DFT results

## ordered Sn₀.₁₂₅Si₀.₈₇₅ (P3m1, #156), -0.8% [1-100] uniaxial strain
r²SCAN results
volume per atom: 21.6 Å^3/atom

## NaCsAsH (P3m1, #156)
PET-OMat-S (machine-learned potential) results
heat of formation: -0.36 eV per atom

## alpha-arsenic(III) selenide, -2% [001] uniaxial strain
r2SCAN+D3(BJ) results
longest As–neighbour distance in the first coordination sphere: 2.439 angstrom
mean strain normal to the load axis: 0.864 %

## RbK2NaBr4 (P2/m), +1.5% biaxial strain in the (001) plane
r²SCAN results
lattice parameter a: 8.125 angstrom
cell length b: 4.698 angstrom
unit cell dimension c: 7.956 angstrom
ρ_calc: 2.944 g cm⁻³
average distance from each atom to its closest neighbor: 3.231 angstrom
min. Br–1NN distance: 3.156 angstrom

## ordered MgSe₀.₅Te₀.₅ (I-42d, #122), ε_biax = -1.5% in the (100) plane
GGA-PBEsol results
wavenumber of the lowest-lying optical phonon at the Brillouin zone centre (negative if imaginary): 57.76 cm⁻¹
average κL at 300 K: 6.585 W/m-K
phonon thermal conductivity κph in the plane normal to c at 300 K: 6.658 W/m-K
phonon thermal conductivity along the c-axis at 300 K: 6.439 W/m-K
orientation-averaged phonon thermal conductivity at 300 K for isotopically pure material: 6.791 W/m-K

## Zr₂HfGeO₈ (P2/m, #10)
GGA-PBEsol results
wavenumber of the lowest-lying optical phonon at the Brillouin zone centre (negative if imaginary): 93.01 cm⁻¹

## Si₅CGe₄ (I-4m2, #119), external pressure of 6 GPa
r²SCAN results
volume change: -5.364 %

## MoVRuC (P-3m1)
HSE results
calculated electronic band gap: 0.00 eV

## W₂ZrSi₆ (C222, #21)
PET-MAD-S 1.6 (machine-learned potential) results
remark: without LO-TO splitting
top zone-centre optical mode: 432 cm⁻¹

## Ni₄CaAsP₂ (P4/mmm, #123)
PET-OMat-S (machine-learned potential) results
volume per atom: 14.0 Å^3/atom

## Tl₂ZnSiSe₄ (I-42m, #121)
GGA-PBEsol results
me*: 0.28 m_e

## ordered Mg₀.₅Zn₀.₅Te (P-4m2, #115), ε_biax = -0.75% in the (001) plane
r²SCAN results
lattice parameter a: 4.398 angstrom
unit cell dimension c: 12.78 angstrom
ρ_calc: 4.633 g cm⁻³
average distance from each atom to its closest neighbor: 2.704 angstrom
min. Te–1NN distance: 2.661 angstrom
longest Te–neighbour distance in the first coordination sphere: 2.777 angstrom

## metallic silver (R-3m, #166)
optPBE-vdW results
remark: doubtful
average electron speed at the Fermi level: 13.30 10⁵ m/s

## Ni3AuIn4 (Im-3m)
GGA-PBEsol results
polycrystalline Poisson's ratio ν (Hill average): 0.379

## Co4PtNi (P6/mmm)
PET-OMat-S (machine-learned potential) results
volume per atom: 11.9 Å^3/atom

## luzonite-type In₀.₂₅Ga₀.₇₅P (P-43m, #215)
PET-OMat-S+D3(BJ) (machine-learned potential) results
volume per atom: 21.5 Å^3/atom

## Sn₃In₅Ni₄ (P-43m, #215)
OFR2 results
volume per atom: 19.2 Å^3/atom

## Sc2AuO2 (I4/mmm)
GGA-PBEsol results
electron-phonon resistivity at 300 K: 25.3 μΩ cm

## AlTiIrNb (F-43m, #216)
PET-OMat-S (machine-learned potential) results
remark: not the ground state; without LO-TO splitting
top zone-centre optical mode: 298 cm⁻¹

## InCuPd₄ (P3m1, #156)
SevenNet-0 (machine-learned potential) results
volume per atom: 15.9 Å^3/atom

## AlInPSb (R3m, #160)
GGA-PBEsol results
volume per atom: 27.0 Å^3/atom

## W3Ir (Pm-3n)
r²SCAN results
volume per atom: 15.6 Å^3/atom

## ZrRb₂Cl₂I₄ (C2/m, #12)
MS1 results
calculated electronic band gap: 2.36 eV

## InHg₂RbSe₄ (I222, #23)
r²SCAN results
calculated electronic band gap: 1.78 eV

## Rb2SCl6 (Fm-3m), +1% uniaxial strain along [111], other dimensions held
r²SCAN results
wavenumber of the lowest-lying optical phonon at the Brillouin zone centre (negative if imaginary): 50.73 cm⁻¹
⟨ε∞⟩: 3.416
long-wavelength index of refraction (isotropic average): 1.848
birefringence Δn (ne − no): -0.008

## Al₂ZnTa (I-4m2, #119)
r²SCAN results
ρλ perpendicular to the c-axis: 15.98 10⁻¹⁶ Ω m²
product of resistivity and electron mean free path along the c direction: 14.68 10⁻¹⁶ Ω m²

## CdBiS2Br (C2/m)
r²SCAN results
static dielectric constant ε0: 31.6

## SnB2O3Br2 (P31m)
RPA@r2SCAN results
heat of formation: -1.47 eV per atom

## Ni₉CoMn₂ (P-3m1, #164)
GGA-PBEsol results
calculated electronic band gap: 0.00 eV

## ScCaBa₂Sb₂ (P-4m2, #115)
HSE results
volume per atom: 35.2 Å^3/atom

## Ca2IrH5 (I4mm)
vdW-DF-C09 results
remark: without LO-TO splitting
top zone-centre optical mode: 1978 cm⁻¹

## Pb2CdS2Se (P3m1)
PET-MAD-S 1.6 (machine-learned potential) results
heat of formation: -0.69 eV per atom